First-principles data

When the aqueous half-reaction [TiF(OH)4(H2O)]⁻ + e⁻ ⇌ [TiF(OH)4]²⁻ + H2O is calculated with ωB97M-V/SMD//B3LYP-D4 with 12 explicit outer waters (remark: the method's mean absolute error on like measurements is 0.19 V), the standard reduction potential E° versus the standard hydrogen electrode is -0.97 V.

We ran r2SCAN on r2SCAN+rVV10 geometries on a surface Ti atom (bonded to 5 N, and to Co and C of the adsorbate; 0.3 Å above the adsorbate-free surface's top heavy atom) beside the adsorbed product of the step CoCp(CO)2 → Co(C5H5)(CO)* + CO* on bare TiN(100) (coverage 0.86 per nm²) (remark: the product may have lower forms) and found that its net Bader charge of the titanium atom in the ground state is 1.80 e and its q_Bader(Ti) with the core hole (hole charge included) is 1.44 e.

We ran HSE06 on r2SCAN geometries on a Zn atom (bonded to 4 O; 3.49 Å from the defect) at interstitial H (charge +1; as a hydroxyl; nearest metals Zn at 2.4 Å, Ga at 2.7 Å, Zn at 2.8 Å, Ga at 2.8 Å and Zn at 2.9 Å) in a-InGaZnO₄ at a low density of 5.53 g/cm³ (remark: such values missed their lab check; a learned potential made the glass) and found that its ⁶⁷Zn quadrupolar coupling constant C_Q is 18.3 MHz.

We ran harmonic transition-state theory on optB88-vdW//rev-vdW-DF2 on the reaction Ti(CH3)Cl3* → Ti(CH3)Cl2* + Cl* on Si-terminated C54-TiSi2(111) precovered with 8.8 CH3 per nm² (1.36 nm² cell) (remark: the same calculation in rev-vdW-DF2 missed its lab check on clean surfaces' barriers; the surface itself rearranges; an adsorbed state may be short-lived; it may split as it lands; the barrier may be too high, as the path starts above the reactants' lowest state; the layer rearranges into a higher form than its reference, and a lower one may exist; may include a further rebuilding of the surface; may be too fast, as any rise to the separated fragments isn't counted) and found that its decadic logarithm of the forward rate coefficient in s⁻¹ at 200 °C is -12.1, its decadic logarithm of the forward rate coefficient in s⁻¹ at 300 °C is -8.1 and its decadic logarithm of the forward rate coefficient in s⁻¹ at 400 °C is -5.2.

When the elementary step CH₃CH₂OH* + F* ⟶ CH₃CH₂O* + HF* on F-precovered Rh(111) at 9.9 F per nm² (slab cell with a surface area of 1.01 nm²) is calculated with r2SCAN+rVV10//rev-vdW-DF2 (remark: the same calculation in rev-vdW-DF2 missed its lab check on clean surfaces' barriers; an adsorbed state may be short-lived; the slab's lower magnetic state isn't used), the reverse activation barrier from the separately adsorbed products is 1.23 eV.

We ran r2SCAN on HSE06 geometries on a Mg-on-Ga substitution complexed with a Mg-on-Ga substitution (MgGa–MgGa) in β-Ga₂O₃ (charge 0, spin 1, on the Ga site with 4 O at a mean 1.84 Å and the Ga site with 6 O at a mean 2.00 Å, about C1 symmetry, nucleus: Ga with 4 O at 1.82 to 1.88 Å, 1.88 Å from the atom with the most spin) and found that its ⁶⁹Ga quadrupole coupling constant is 24.0 MHz and its spin density integrated over the atom's Voronoi cell is -0.007 electrons.

When Al(CH₃)₂I + HI → Al(CH₃)I₂ + CH₄ (gas-phase protonolysis) is calculated with CCSD(T)//ωB97X-D3(BJ) (remark: the same calculation in ωB97M-V missed its lab check on activation energies; its basis overbinds saddles with such heavy atoms, so the barrier is probably too low), the activation enthalpy ΔH‡ at 298 K for the singlet pathway from isolated reactants is 14.8 kJ/mol.

We ran optB88-vdW//rev-vdW-DF2 on Ir(CH₂CHCH₂)(CO)₃* → Ir(CH₂CHCH)(CO)₃* + H* on Ir(211) precovered with 7.7 CO/nm² (slab cell with a surface area of 1.82 nm²) (remark: the same calculation in rev-vdW-DF2 missed its lab check on clean surfaces' barriers; only an estimate, as no saddle converged) and found that its transition-state energy referenced to the vapor-phase reactant is -1.48 eV.

We ran transition-state theory on ωB97M-V//r2SCAN+rVV10 on the reaction Cl* + H* → HCl(g) (recombinative desorption) at two bonded surface atoms (Ga-Cl and As-H) on otherwise clean GaAs(110) surface (in-plane supercell area 1.35 nm²) (remark: r2SCAN+rVV10 missed its lab check on barriers) and found that its log10 of the rate constant in s⁻¹ at 400 °C is 1.4, its log10 of the rate constant in s⁻¹ at 550 °C is 3.5 and its log10 of the rate constant in s⁻¹ at 700 °C is 5.0.

When an ordered monolayer of the phosphonic acid C2H7O3P (R-PO(OH)2 → RPO3H* + ½ H2, R = ethyl) on clean (110) facet of RuAl is calculated with BEEF-vdW on rev-vdW-DF2 geometries (remark: not checked against measurements; r2SCAN+rVV10's magnetism here may be an artefact; a small difference, which magnifies errors), the energy change per molecule added on taking the packing density from 3.19 to 3.99 per nm² (negative if energy is released) is -1.2 eV.

When gaseous Co(CO)2(NO)(thf) (name: dicarbonyl(nitrosyl)(tetrahydrofuran)cobalt) is calculated with ωB97M-V without VV10//ωB97X-D3(BJ) (remark: not checked against measurements; spin-contaminated), the isotropic static electronic polarizability is 18.8 Å³.

When a single Fe adatom at an A step (with a square microfacet) of Cu(111) is calculated with transition-state theory on RPBE with r2SCAN+rVV10's prefactor (remark: the same calculation in r2SCAN+rVV10 missed its lab check on barriers), the jump rate per path over the step edge to the lower terrace at 25 °C is 130 s⁻¹, the jump rate per path over the step edge to the lower terrace at 100 °C is 15000 s⁻¹, the jump rate per path over the step edge to the lower terrace at 250 °C is 3.6e+06 s⁻¹ and the jump rate per path over the step edge to the lower terrace at 400 °C is 7.3e+07 s⁻¹.

We ran HSE06 on near-interfacial C-site Si in the SiO₂/4H-SiC(11̄00) system (in 4H-SiC, 5.6 Å from interface 2, site coordinated by 4 Si) (remark: one site in one model) and found that its net spin moment, q = +2 is 0.00 μ_B, its length of the shortest bond formed by the Si atom, with Si, in the +2 charge state is 2.169 Å and its IAO-based partial atomic charge on Si at total charge +2 is 0.00 e.

We ran r2SCAN on an O atom (bonded to 3 In; to 4 In without the defect; 2.75 Å from the defect) at an O vacancy (charge +2; the missing O was bonded to 4 In; nearest metals In at 2.2 Å, In at 2.4 Å, In at 2.7 Å, In at 2.7 Å and In at 3.3 Å) in amorphous In-Ga oxide (In:Ga = 3:1) (remark: not checked against measurements; a learned potential made the glass; includes a lasting rearrangement of the glass; without the cell's charged background, about 0.2 eV higher per unit of positive charge; with the core hole its sign may differ) and found that its initial-state ΔBE(O 1s) vs. the O mean in the defect-free film is -0.70 eV and its O 1s BE shift (initial state only, same atom, defective minus pristine) is -0.25 eV.

We ran r2SCAN on an In atom (bonded to 6 O; 3.44 Å from the defect) at an O vacancy holding one H (charge +1; as H on metal; the missing O was bonded to 2 In and 2 Ga; nearest metals Ga at 1.6 Å, In at 2.2 Å, In at 2.3 Å, Ga at 2.6 Å and Ga at 3.6 Å) in a-InGaO (In:Ga = 1:1) (remark: not checked against measurements; a learned potential made the glass; without the cell's charged background, about 0.2 eV higher per unit of positive charge; with the core hole its sign may differ) and found that its initial-state ΔBE(In 1s) vs. the In mean in the defect-free film is 0.27 eV and its In 1s BE shift (initial state only, same atom, defective minus pristine) is -0.04 eV.

When F on O's site in amorphous In-Ga-Zn oxide (In:Ga:Zn = 1:1:2) (mean over sites) is calculated with DD-PBE0 (remark: a learned potential made the glass; not checked against measurements; some of its traps are shallow in r2SCAN, and may ionise in a larger cell), the (-1/+1) transition level below the conduction band is -0.17 eV.

When interstitial Al (Alᵢ) in A-La₂O₃ is calculated with r2SCAN (remark: may be far off, from a poor partition), the aluminum Bader net charge at a total defect charge of 0 is 1.43 e and the aluminum Bader net charge at a total defect charge of -1 is 1.42 e.

We ran r2SCAN on r2SCAN+rVV10 geometries on one N2 molecule in amorphous ZrSiO4 (remark: not checked against measurements; a learned potential made the glass) and found that its E_sol (most stable site, vs. free gas, < 0 if bound, median of 5 cells) is 0.50 eV.

When a C atom (bonded to H and 2 C; one of 2 alike) of intact adsorbed thiophene on clean m-HfO₂(1̄11) (adsorbed at a surface density of 0.76 × 10¹⁴ per cm²) is calculated with PBEsol ΔSCF on r2SCAN+rVV10 geometries (remark: not checked against measurements), the core-level C 1s binding-energy shift (relative to C bonded to H and 2 C in gaseous thiophene) is -0.21 eV.

When a single cobalt adatom on Ru(0001) whose surface layer is a quarter Au is calculated with RPBE (remark: not checked against measurements; the added element's arrangement is assumed), the lowest hopping diffusion barrier is 0.792 eV.

We ran ωB97X-D3(BJ) on gaseous RuH(acac)2I(CO) (acac: acetylacetonate) (remark: a species has a lower, rearranged form) and found that its molecular dipole moment is 5.39 D.

When the ligand transfer F* + AlCl(CH3)2 → CH3* + AlFCl(CH3), which hands CH3 to a top Zr atom (originally bonded to 5 F and 3 O; already with 2 CH3 in place of as many F) on fluorinated monoclinic ZrO2(-111), with 18.0 F per nm² (1.33 nm² cell) is calculated with transition-state theory on r2SCAN+rVV10 (remark: this method missed its lab check on barriers; a higher saddle may lie on the way; a surface atom is also pulled from its site; the barrier may be largely the molecule's release from another site; the products lie above the transition state; the starting surface has a lower form; the surface is metastable, as it has a lower form), the log10 of the rate in s⁻¹ at which a free site reacts over the barrier with the gas at 1 Torr, 250 °C is -2.9, the log10 of the rate in s⁻¹ at which a free site reacts over the barrier with the gas at 1 Torr, 350 °C is -2.5, the log10 of the rate constant (s⁻¹) from the adsorbed state at 150 °C is -6.4, the log10 of the rate constant (s⁻¹) from the adsorbed state at 250 °C is -2.9 and the log10 of the rate constant (s⁻¹) from the adsorbed state at 350 °C is -0.4.

We ran RPBE on r2SCAN geometries on vacancy-assisted Li migration in Mo₃Si (Pm3̄n, no. 223) (replacing molybdenum, with a molybdenum-site vacancy as its partner) (remark: the same calculation in r2SCAN missed its lab check) and found that its Q at fixed vacancy concentration is 2.06 eV.

When gaseous Mo(EtCp)(CO)2(NO) (name: dicarbonyl(ethylcyclopentadienyl)(nitrosyl)molybdenum) is calculated with G0W0@ωB97X-D3(BJ)//ωB97X-D3(BJ) (remark: not checked against measurements), the ionisation energy of occupied level 25, counted from the highest, degenerate levels grouped is 35.0 eV.

We ran ωB97M-V/SMD//B3LYP-D4 on the aqueous cleavage of the Si-Si bond of SiF3-SiH2PH2 (a cluster model of phosphorus-doped silicon) by F⁻ (3 further explicit waters, etchant at 1 mol/L, associative path) (remark: this method missed its lab check; no saddle was found, so a constrained structure stands in for it) and found that its TS1 electronic energy relative to the free reactants (Si-F bond forms) is -31.1 kJ/mol.

We ran r2SCAN on an O atom (bonded to 3 Ga at 1.85 to 2.33 Å) in amorphous In-Ga oxide (In:Ga = 1:2) (defect-free, quenched sample 4) (remark: such values missed their lab check; a learned potential made the glass) and found that its nuclear quadrupole coupling constant C_Q of ¹⁷O is 4.08 MHz and its asymmetry parameter of the nuclear quadrupole interaction is 0.50.

We ran r2SCAN molecular dynamics on one impact of a neutral 15 eV Ar atom on clean W(110) dosed with 14.2 O atoms per nm² (impinging along the normal, lateral distances 1.43 Å to O raised 1.2 Å above the top and 1.75 Å to O raised 1.2 Å above the top, 0 K slab, depths referenced to the host's top atom (positive below, negative above)) (remark: one trajectory, not a mean) and found that its nearest-neighbor distance of the projectile at t = 64.6 fs is 2.24 Å, its nearest-neighbor distance of the projectile at t = 77.4 fs is 2.70 Å, its nearest-neighbor distance of the projectile at t = 89.4 fs is 3.11 Å, its nearest-neighbor distance of the projectile at t = 101.3 fs is 3.37 Å and its nearest-neighbor distance of the projectile at t = 113.1 fs is 3.71 Å.

When the reaction Zn-O + H2O → Zn-OH + H-O of one molecule with one Zn-O bond in ZnSnO₃ (amorphous) (mean from a sample of 3 typical bonds) is calculated with r2SCAN+rVV10 (remark: this method missed its lab check on reaction energies; a learned potential made the glass; the search is unsure in glasses with a metal; the search may have missed a lower form; at some sites the energy may include a settling of the glass), the net reaction energy E_rxn (reference: molecule in vacuum and empty glass matrix, negative values favorable) is 0.91 eV.

When an O atom (of a hydroxyl; neighbours Ga at 1.87 Å (which has 4 O), In at 2.17 Å (6 O); H at 0.983 Å; 0.98 Å from the defect) at interstitial H (charge +1; as a hydroxyl; nearest metals Ga at 2.3 Å, In at 2.6 Å, In at 2.8 Å, Ga at 3.1 Å and In at 3.2 Å) in amorphous indium gallium zinc oxide with an atomic ratio of In:Ga:Zn = 2:1:1 (1 eV broadening, energies calibrated against the measured ZnO peak) is calculated with r2SCAN with half a core hole (remark: not checked against measurements; a learned potential made the glass; includes a lasting rearrangement of the glass), the O K-edge XANES peak height (absolute cross section, peak 1 of 2) is 1.45 Mb and the absolute height of the 2nd of 2 peaks in the oxygen K-edge absorption spectrum is 1.17 Mb.

When V_Ga near the SiO₂/GaN interface on the polar faces of GaN (5.9 Å deep into the GaN at interface 1 (Ga-face (0001) GaN vs SiO₂), site with 4 N neighbours, Fermi energy at the GaN VBM, α-Ga as the Ga reservoir) is calculated with r2SCAN (remark: one site in one model; the defect moves or rebonds away from this site; not converged with the cell's size; an unsure charge correction; not checked against measurements), the formation energy of the defect with charge q = +4 is 7.39 eV and the formation energy of the defect with charge q = +3 is 7.07 eV.

When the recoil ejection of Co from the surface of clean Co(0001) (one run with a 8.514 eV kick on the outermost Co, bonded to the surface by 9 Co-Co bonds, 50° from the outward normal at a random open azimuth, 0.63 nm² surface cell at 0 K) is calculated with r2SCAN molecular dynamics, the change in potential energy ΔU at t = 15.34 fs is 1.38 eV, the change in potential energy ΔU at t = 31.28 fs is 2.32 eV, the change in potential energy ΔU at t = 43.98 fs is 2.59 eV, the change in potential energy ΔU at t = 57.28 fs is 3.50 eV, the change in potential energy ΔU at t = 74.25 fs is 4.38 eV and the change in potential energy ΔU at t = 93.28 fs is 5.08 eV.

When the O vacancy complexed with a S-on-O substitution (VO–SO) in α-quartz SiO₂ (P3₂21, no. 154) (charge +1, spin 1/2, about C1 symmetry, nucleus: O with 2 Si at 1.61 Å, 1.61 Å from the atom with the most spin) is calculated with DD-PBE0 on HSE06 geometries (remark: this charge is never the stable one), the isotropic hyperfine parameter a for ¹⁷O is -52.3 MHz, the electron–nuclear dipolar coupling constant T for ¹⁷O (A∥ = A_iso + 2T) is -7.89 MHz, the electric quadrupole interaction constant eQV_zz/h of O-17 is -5.42 MHz and the spin density integrated over the atom's Voronoi cell is 0.050 electrons.